Simulation summary

With r2SCAN, we obtain for Au2TlPb3 [P-4m2] an average volume per atom of 28.0 Å³/atom.
Calculations on CaPtCd2 [Pnma] with r2SCAN yield a Fermi velocity of 5.22 10⁵ m/s.